First-principles data

r2SCAN meta-GGA run on Mg2Pt9Sn (P4/mmm) finished: colour parameter L* = 85, a* coordinate in CIELAB color space = -4, color parameter b* = 2, C* (CIELAB color) = 4
r2SCAN+rVV10 run on monoclinic Ag5YBa2Se6 (C2/m, no. 12) finished: K/G = 2.54, P-wave velocity VP = 3.55 km s⁻¹, shear wave velocity = 1.80 km s⁻¹, average acoustic velocity = 2.02 km s⁻¹, Debye temperature TD = 205 K, minimum lattice thermal conductivity = 0.46 W/m-K
r2SCAN meta-GGA run on tetragonal In2MgSc9 (P4/mmm, no. 123) finished: magnetisation μ0M = 0.22 T, spin polarisation P(EF) = 60 %
r2SCAN+rVV10 run on TiH2Te2 (C2/m) finished: colour parameter L* = 58, a* coordinate in CIELAB color space = -6, color parameter b* = -1, C* (CIELAB color) = 6
r2SCAN meta-GGA run on orthorhombic RhNiFe2 (Pmmm, no. 47) finished: minimum iron–nickel bond distance d_min = 2.51 Å, minimum iron–rhodium bond distance d_min = 2.58 Å
r2SCAN+rVV10 run on orthorhombic PdRb2Te2 (Immm, no. 71) finished: 5p-projected electron count per Te site in the occupied bands = 4.8, Te 5p-band center vs. VBM (occupied states) = -1.94 eV
r2SCAN meta-GGA run on Ni12ZnB5 (Immm) finished: N(EF) = 0.43 per eV per atom
r2SCAN meta-GGA run on monoclinic trizinc tellurate (Zn3TeO6) (C2/c, no. 15) finished: calculated minimum direct band gap with spin-orbit coupling = 2.09 eV
r2SCAN+U run on trigonal UKCsCl6 (P-31c, no. 163) finished: magnetic moment = 0.22 μB/atom
r2SCAN meta-GGA run on orthorhombic Zn6Ag5Sc (Immm, no. 71) finished: ε2 at 3 eV excluding the intraband (Drude) term = 10, ε2 at 5 eV excluding the intraband (Drude) term = 3.8
r2SCAN meta-GGA run on monoclinic Bi2IrCa8 (C2/m, no. 12) finished: formation energy from the elements = -0.53 eV per atom
r2SCAN meta-GGA run on monoclinic WPb2CaO6 (P2_1/c, no. 14) finished: formation energy from the elements = -2.17 eV per atom
HSE06 hybrid DFT run on monoclinic UTl2RbTe4 (P2/m, no. 10) finished: calculated band gap = 0.00 eV
r2SCAN meta-GGA run on GaAl14Si (Amm2) finished: average Bader volume of Ga = 18.9 Å3, average Bader volume of Al = 15.2 Å3, average Bader volume of Si = 22.3 Å3
HSE06 hybrid DFT run on monoclinic KTi(SO4)2·H2O (P2_1/m, no. 11) finished: calculated min. direct gap = 3.26 eV
r2SCAN+U run on tetragonal Np3NaCs4O12 (I4/mmm, no. 139) finished: average net Bader charge per Cs atom = 0.85 e, average net Bader charge per Na atom = 0.91 e, average net Bader charge per Np atom = 2.85 e, average net Bader charge per O atom = -1.07 e
r2SCAN+rVV10 run on AgIn3As2Te2 (P-4m2) finished: partial DOS of Ag 4d states at EF per eV and Ag atom = 0.002, partial DOS of In 5s states at EF per eV and In atom = 0.00, partial DOS of In 5p states at EF per eV and In atom = 0.00, partial DOS of As 4s states at EF per eV and As atom = 0.00, partial DOS of As 4p states at EF per eV and As atom = 0.001, partial DOS of Te 5s states at EF per eV and Te atom = 0.00
r2SCAN meta-GGA run on orthorhombic RhRu5Y6 (Immm, no. 71) finished: formation energy from the elements = -0.40 eV per atom
r2SCAN meta-GGA run on cubic Rh2ZrMg (Fm-3m, no. 225) finished: volume-normalised absorption cross-section of a small spherical particle in water over 400–700 nm = 17 μm²/μm³, volume-normalised absorption cross-section of a small spherical particle in water over 700–1350 nm = 5.2 μm²/μm³
r2SCAN meta-GGA run on hexagonal Rh2LaB (P6_222, no. 180) finished: average Bader volume of La = 19.6 Å3, average Bader volume of Rh = 18.8 Å3, average Bader volume of B = 9.2 Å3
r2SCAN+rVV10 run on K2PdVSe4 (Fddd) finished: partial DOS of Pd 4d states at EF per eV and Pd atom = 1.11, partial DOS of V 3d states at EF per eV and V atom = 0.63, partial DOS of Se 4p states at EF per eV and Se atom = 0.60
r2SCAN meta-GGA run on hexagonal AlAuY (P-6m2, no. 187) finished: spectral width of the hyperbolic regime = 0.00 eV, average imaginary part of the interband relative permittivity (800–2500 nm) = 36
r2SCAN+rVV10 run on monoclinic BeTlRbBr4 (P2_1/m, no. 11) finished: average Bader volume of Rb = 26.9 Å3, average Bader volume of Tl = 33.5 Å3, average Bader volume of Be = 2.1 Å3, average Bader volume of Br = 38.4 Å3
r2SCAN meta-GGA run on cubic ReEuCaH6 (F-43m, no. 216) finished: Eu spin moment magnitude (with SOC) = 6.45 Bohr magnetons, Re spin moment magnitude (with SOC) = 0.21 Bohr magnetons, net spin magnetic moment including spin–orbit interaction = 6.02 μB per formula unit